Within r2SCAN meta-GGA, half-Heusler MgPtSn (110) is found to have a surface energy of 1.04 J/m2.

The (01-18) surface of TiTa2C2 (space group R-3m) was studied in r2SCAN meta-GGA, where its surface energy equals 2.73 J/m2.

Ca3O16Sc8Y (001) (space group Pm) was studied in r2SCAN meta-GGA, where its surface energy equals 1.22 J/m2.

AcB6C3La2Ni6 (111) (space group Fmmm) (spin-unpolarized) was studied in r2SCAN meta-GGA, where its surface energy equals 1.50 J/m2.

Within r2SCAN meta-GGA, the (31-1) surface of Cd2TiSn2O8 (space group C2/m) is found to have a surface energy of 0.83 J/m2.

Ag2Sc3Zn2 (001) (space group I4mm) was studied in r2SCAN meta-GGA, where its surface energy equals 1.39 J/m2.

Within r2SCAN meta-GGA, Ni2YZr (11-2) (space group P21/m) (spin-unpolarized) is found to have a surface energy of 1.53 J/m2.

Within r2SCAN meta-GGA, lithium ditellurite (10-2) (space group P21) is found to have a surface energy of 0.23 J/m2.

The (101) surface of Ti3Cu4Sn4 (space group P-42m) was studied in r2SCAN meta-GGA, where its surface energy equals 1.49 J/m2.

AuBiPd (21-30) (space group P63/mmc) was studied in r²SCAN+rVV10 (remark: perhaps lowered by a distortion), where its surface energy equals 0.78 J/m2.

Within r2SCAN meta-GGA, ordered Sn0.1Si0.9 (001) (space group P21) is found to have a surface energy of 1.31 J/m2.

copper(II) metaphosphate (110) (space group C2/c) was studied in r²SCAN+U+rVV10 (remark: may be polar), where its surface energy equals 0.89 J/m2.

CdH6N2O6P2 (20-1) (space group P21) was studied in r²SCAN+D4 (remark: perhaps lowered by a distortion), where its surface energy equals 0.77 J/m2.

Cu2Mn2Sn3 (102) (space group Pnma) was studied in r2SCAN meta-GGA, where its surface energy equals 0.88 J/m2.

Within r²SCAN+rVV10, the (100) surface of Ru2VIn (space group Fm-3m) is found to have a surface energy of 2.73 J/m2.

Cr4N5Zr (10-14) (space group R-3m) was studied in r2SCAN meta-GGA, where its surface energy equals 2.23 J/m2.

Within r2SCAN meta-GGA, the (01-15) surface of TaNi (space group R-3m) is found to have a surface energy of 2.83 J/m2.

BPd6Sc2 (0001) (space group R-3m) was studied in r2SCAN meta-GGA, where its surface energy equals 1.45 J/m2.

Within r2SCAN meta-GGA, GaMg8Se12Zn3 (11-2) (space group P1) is found to have a surface energy of 0.46 J/m2.

Within r2SCAN meta-GGA, NiPt6Sc (110) (space group Fm-3m) is found to have a surface energy of 1.99 J/m2.

F2Mg3O12Ta4 (010) (space group C2/c) was studied in r2SCAN meta-GGA (remark: perhaps lowered by a distortion), where its surface energy equals 1.06 J/m2.

Within r²SCAN+rVV10, ordered NaMg2In0.8Ga0.2Te4 (10-2) (space group P21) (remark: may be polar) is found to have a surface energy of 0.42 J/m2.

Within r2SCAN meta-GGA, the (010) surface of HgZn17PdTe18 (space group Pmn21) is found to have a surface energy of 0.24 J/m2.

Within r2SCAN meta-GGA, the (021) surface of ScNiAl2 (space group Cmcm) (no spin) is found to have a surface energy of 1.82 J/m2.